First-principles data

| crystal | symmetry | system | theory | remark | formation energy [eV] |
|---|---|---|---|---|---|
| GaSb | I-4m2 | neutral missing Ga atom, +3% biaxial (001) strain, 32-atom supercell, Ga-rich conditions | DFT-PBE | doubtful: it includes the strain energy of another functional's geometry | 1.8 |
| SnInTa6 | Pm-3 | neutral In antisite on the Ta site, 32-atom simulation cell, with respect to the elemental phases | optB88-vdW | doubtful: it includes the strain energy of another functional's geometry | 0.4 |
| ZnCdS2 | P3m1 | neutral Zn interstitial, 36-atom simulation cell, with respect to the elemental phases | DFT (LDA) | doubtful: it includes the strain energy of another functional's geometry | 2.2 |
| PtSSe | - | neutral missing Se atom in a sheet, 36-atom simulation cell, with respect to the elemental phases | DFT-PBEsol | - | 1.8 |
| Mo3WSe8 | P-6m2 | neutral W antisite on the Mo site (site 1 of 2), 48-atom simulation cell, with respect to the elemental phases | r²SCAN+D3(BJ)-ATM | - | 0.4 |
| GaIn3Se2S2 | P3m1 | neutral missing In atom (site 2 of 3), (0001) biaxial strain ε = +1.5%, 32-atom cell, relative to the pure elements | PBE+D3(BJ) | - | 2.6 |
| CuLaOSe | P4/nmm | neutral missing La atom, 32-atom simulation cell, with respect to the elemental phases | DFT-PBE | - | 8.0 |
| YLaH6O6 | P-6 | neutral interstitial Li, 28-atom simulation cell, with respect to the elemental phases | DFT-PBEsol | - | 0.5 |
| PdCo3Fe4 | Im-3m | neutral missing Fe atom, 32-atom simulation cell, with respect to the elemental phases | SevenNet-0 (machine-learned potential) | - | 1.2 |
| Ti2ZrC3 | P-3m1 | neutral missing Zr atom, 24-atom simulation cell, with respect to the elemental phases | SevenNet-l3i5 (machine-learned potential) | - | 7.3 |
| GeSi2O6 | C2 | neutral interstitial Cu, 36-atom simulation cell, with respect to the elemental phases | DFT-PBE | doubtful: the cell isn't fully relaxed | 3.2 |
| TaC | P6_3mc | neutral missing C atom (site 2 of 2), tantalum-rich, 32 atoms/cell | r²SCAN+rVV10 | doubtful: it includes the strain energy of another functional's geometry | 1.3 |